Computed values

Within MACE-MPA-0 (machine-learned potential), MnZnTi2O6 [R3, #146] (+1.5% [1-100]/[11-20] shear strain) is found to have an energy relative to the unstrained cell of 0.581 meV/atom and a shear stress of 1.123 GPa.
In the lab, unstrained HfO2 (phase not stated) shows a smallest direct gap of 5.9 eV. t-HfO2 (under biaxial strain of -3% in the (001) plane) was studied in HSE06@PBE, where its calculated smallest direct gap equals 6.561 eV.
AgCu5Sn2 [Amm2] was studied in PBE, where its density of states within about 0.2 eV of the Fermi level equals 0.270 states/eV per atom.
Within PBE+D3(BJ), GeSe2 [P-3m1, #164] is found to have a resistivity times mean free path, ρλ (along c) of 46.70 10⁻¹⁶ Ω m².
Ta2WMoP4 [Pm] was studied in PET-OMat-S (machine-learned potential) (remark: without LO-TO splitting), where its highest zone-center phonon frequency equals 405 cm-1.
Within MACE-MPA-0 (machine-learned potential), InSnO3Br [Pmmm] (+0.8% biaxial strain in the (001) plane) is found to have a volume of 16.8 Å³/atom.
MnZnS2 [Cm, #8] (under biaxial strain of +1% in the (010) plane) was studied in PBEsol, where its net magnetic moment equals 0.00 μB/atom.
Within PBE, AgInAu2Sn [P3m1] (-1.2% biaxial strain in the (10-10) plane) is found to have a density of states within about 0.2 eV of the Fermi level of 0.346 states/eV per atom and a mean in-plane stress, positive in tension of -0.031 GPa.
Within r2SCAN, Zr3SnO8 [C2/m, #12] is found to have a density of 5.660 g/cm³, a mean distance to the nearest neighbour of 2.084 Å, a lattice constant a of 9.690 Å, a lattice constant b of 6.500 Å, a lattice constant c of 4.848 Å and a β of the conventional cell of 90.36 °.
Within GW (G0W0 from PBE), antifluorite Na2S [Fm-3m] is found to have a calculated band gap of 4.17 eV.
Within PET-OMat-S (machine-learned potential), Sc2Pt8InSb [R3m, #160] (at 3 gigapascals) is found to have a volume of 17.8 Å³/atom.
Within PBEsol, FeCoPtNi [Pmmm] is found to have a lattice constant a of 3.584 Å, a lattice constant b of 3.606 Å, a lattice constant c of 3.685 Å, a density of 12.85 g/cm³, a mean distance to the nearest neighbour of 2.542 Å and a shortest distance from Co to its first shell of neighbours of 2.542 Å.